Formula, Space group, System, Method, Remark, Result
alpha-alumina, -, "oxygen vacancy defect neighboring an interstitial hydrogen atom, charge +1, atom: Al with 5 O at 1.84 to 1.95 Å and 1 H at 1.91 Å, 1.9 Å from the defect", HSE06 ΔSCF on r2SCAN geometries, "such values missed their lab check, which had only other elements; the H fills the vacancy", ΔE_B(Al 2p) relative to the perfect crystal 0.53 eV
a free-standing (101) film of 5 cation layers cut from tetragonal (P42/nmc) ZrO2, -, "indexed on a 3.6 × 3.6 × 5.2 Å cell, with 1 × (3 O replaced by 2 N) on each face per 45 Å² cell", r2SCAN+rVV10, not checked against measurements; it may have no barrier to the lower form; only metastable; the k-mesh can miss a band edge, bulk-based electron affinity of the surface with the higher vacuum level 2.70 eV; electron affinity measured from the bulk E_C to the lower of the two surface vacuum levels 2.34 eV
a-HfO₂ with a surface OH coverage of 6.7 per nm², -, "reaction C3H7Cl2OSi* + H2O → C3H8Cl2OSi + OH* at a full inhibitor layer of trichloro(propyl)silane (bound by Si(nPr)Cl3 + H* → SiC3H7Cl2* + HCl; 2.5 per nm²), surface cell area 1.19 nm²", r2SCAN+rVV10, one patch of a glass that a learned potential made, zero-point correction to the activation energy measured from the separated reactants 0.04 eV
amorphous Si₃N₄ with 4.3 NH₂ and 4.3 NH per 100 Å² of surface, -, "bis(tert-butylimido)bis(dimethylamido)molybdenum adsorbed on a full inhibitor layer of acetylacetone (enol) (bound by Hacac + NH2* → C5H7O2* + NH3; 3.4 per nm²), less one molecule per cell,, surface cell area 1.16 nm²", transition-state theory on r2SCAN+rVV10, not checked against measurements; crowded by its periodic images; one patch of a glass that a learned potential made; the slab has a lower form; with estimated vibrations, "Arrhenius activation energy of molecular desorption at 250 °C 0.77 eV; log₁₀ of the Arrhenius prefactor for desorption of the intact molecule, in s⁻¹, at 250 °C 19.7; log10 k_des (k_des in s⁻¹) for desorption of the intact molecule at 150 °C 10.5; log10 k_des (k_des in s⁻¹) for desorption of the intact molecule at 250 °C 12.3"
a-Ta₂O₅ with a surface OH coverage of 4.7 per nm², -, "tetrakis(dimethylamido)hafnium adsorbed on a full inhibitor layer of ethanol (bound by EtOH + OH* → C2H5O* + H2O; 4.7 per nm²), 1.27 nm² slab cell, gas phase at 10 Pa", transition-state theory on HSE06-D3(BJ)//r2SCAN+rVV10, not checked against measurements; one patch of a glass that a learned potential made; the slab has a lower form; with estimated vibrations, "lg θ_eq for molecular adsorption at 250 °C, with no reactions considered -9.9"
a Si dangling bond (backed by three Si) with As in place of the Si near the interface of SiO2 on Si0.75Ge0.25(001) strained to Si, -, 0.8 Å into the Si0.75Ge0.25 from interface 2, hybrid DFT (HSE06), one site in one model; not checked against measurements, passivation reaction energy (negative if exothermic) exchanging atoms with grey As and Si (Fermi level at mid-gap of Si0.75Ge0.25) -1.37 eV
hexagonal Ru (ruthenium), P6₃/mmc, "jump of one solute Al atom into a neighboring Ru vacancy, hop length 2.64 Å, hop vector (0.33, 0.67, 0.5) in units of the lattice vectors a, b, c", DFT (r2SCAN), not checked against measurements, activation barrier for the jump 0.87 eV
the reaction SiI3N(C(CH3)(NCH(CH3)2))(CH(CH3)2)* → iPr-amd* + SiI3* on Ni-terminated δ-Ni2Si(100) (axes b < a < c), -, "iPr-amd: N,N'-diisopropylacetamidinate", harmonic transition-state theory on rev-vdW-DF2, "this method missed its lab check on barriers; the path may rise further; only an estimate, as no saddle converged; further bonds break past the saddle", "log10(k_rev/s⁻¹) at 300 °C, per site at unit coverages -6.5; log10 of the reaction probability per gas-surface collision at 300 °C 0.0"